bare Co(0001), surface Co atom (bonded to 2 H and 9 Co; 0.1 Å above the adsorbate-free surface's top heavy atom) beside reacted H2Se (split into Se (on Co) and 2 × H (on Co)), coverage 1.19 per nm² by PBEsol ΔSCF on r2SCAN+rVV10 geometries (remark: its lab check passed, but had no case like this; its calibration, in a metal, may not carry over; other products may be lower; about the mean of a spin-split line) → core-level Co 2p3/2 binding energy (from the Fermi level, calibrated to one measured line) 778.17 eV